Simulation summary

formula  case  theory  remark  result
clean anatase TiO2(101) surface  surface Ti atom (bonded to 5 O, and to I of the adsorbate; 0.8 Å below the adsorbate-free surface's top heavy atom) beside reacted SiH2I2 (split into H2ISi (on O and Ti) and I (on Ti)), adsorption density 0.86 nm⁻²  PBEsol ΔSCF on r²SCAN+rVV10 geometries  its lab check passed, but had no case like this; its calibration, in a metal, may not carry over; other products may be lower; less sure, as electrons probably drifted into a level that the hole pulls down; less sure for a transition metal in a compound  BE(Ti 2p3/2) relative to E_vac of the surface prior to adsorption (single-line experimental calibration) 462.78 eV
bare TiN(100)  surface Ti atom (bonded to H and 5 N; 0.1 Å below the adsorbate-free surface's top heavy atom) beside reacted SiH3Cl (split into SiH3 (on N and Ti) and Cl (on Ti)), coverage 0.86 per nm²  RPBE ΔSCF on r²SCAN+rVV10 geometries  its lab check passed, but had no case like this; its calibration, in a metal, may not carry over; other products may be lower  Ti 2p3/2 core-level binding energy relative to EF (calibrated against one experimental peak) 454.70 eV